| crystal | method | VBM of PtS relative to ZnFe2O4 [eV] | CBM of PtS relative to ZnFe2O4 [eV] |
|---|---|---|---|
| tetragonal PtS(110)/cubic ZnFe2O4(111) heterostructure | r2SCAN+rVV10 with HSE06 band edges | 1.12 | -0.20 |